DFT results

crystal & method & remark & result \\
\hline
junction between InAs and ZnSeTe (Te fraction 0.875), pseudomorphic on InAs(110) & HSE06 + spin-orbit coupling & this method failed a lab check: barrier for electrons & CBM of ZnSe$_{0.125}$Te$_{0.875}$ relative to InAs 1.339 eV \\
Y$_{5}$Ge$_{3}$/CdZnTe$_{2}$(001) Schottky contact & r²SCAN & - & γ$_{int}$ -0.70 J/m2 \\
Fm-3m Cu(110) deposited on Imma MgB$_{7}$(011) & r2SCAN+rVV10 with HSE06 band edges & this method failed a lab check: a barrier's change between two metals on one substrate & n-type barrier height 1.29 eV; p-type barrier height 0.86 eV \\
junction between In$_{0.5}$Al$_{0.125}$Ga$_{0.375}$P and Zn$_{0.875}$Mg$_{0.125}$Se$_{0.75}$Te$_{0.25}$, pseudomorphic on GaAs(110) & HSE06 + spin-orbit coupling & - & VBM of In$_{0.5}$Al$_{0.125}$Ga$_{0.375}$P relative to Zn$_{0.875}$Mg$_{0.125}$Se$_{0.75}$Te$_{0.25}$ 0.010 eV; calculated bandgap of In$_{0.5}$Al$_{0.125}$Ga$_{0.375}$P 2.082 eV; calculated bandgap of Zn$_{0.875}$Mg$_{0.125}$Se$_{0.75}$Te$_{0.25}$ 2.002 eV \\
Fm-3m Co2FeAl(111) on Fm-3m Pb(111) & r2SCAN+rVV10 & - & work of interfacial separation 2.45 J/m2; shortest distance across the interface 2.60 angstrom; contact potential 0.42 eV \\
Sr0.5Pb0.5Zr0.75Sn0.25O3/KNbO3 on KNbO3(001) & a dielectric-dependent hybrid + spin-orbit coupling & - & VBM of Sr$_{0.5}$Pb$_{0.5}$Zr$_{0.75}$Sn$_{0.25}$O$_{3}$ relative to KNbO$_{3}$ 0.744 eV; calculated bandgap of Sr$_{0.5}$Pb$_{0.5}$Zr$_{0.75}$Sn$_{0.25}$O$_{3}$ 4.035 eV; calculated bandgap of KNbO$_{3}$ 2.889 eV \\
Pmc2$_{1}$ AlInN$_{2}$(100) [wurtzite (11-20)] covered by Pm-3m ScAl$_{3}$(110) & r2SCAN+rVV10 & this method failed a lab check: work of separation & work of interfacial separation 2.52 J/m2 \\
Ta2Ni on Ga2AsSb(001) & r2SCAN with HSE06 band edges & this method failed its lab check & n-type barrier height 0.15 eV; p-type barrier height 0.26 eV \\